Computed values

1. clean (110) surface of AlAs, reaction PH2C(CH3)3(g) → PHC(CH3)3* + H* (dissociative adsorption; PHC(CH3)3 goes to the Al atom and H to the As atom) at two bonded surface atoms (bare Al and bare As), simulation box cross-sectional area: 1.36 nm2: r2SCAN+rVV10 TS bond length of the new P-Al bond 2.37 Å, TS bond length of the new H-As bond 1.69 Å, TS bond length of the scissile P-H bond 1.91 Å, imaginary wavenumber of the transition state (lower limit) 690 cm^-1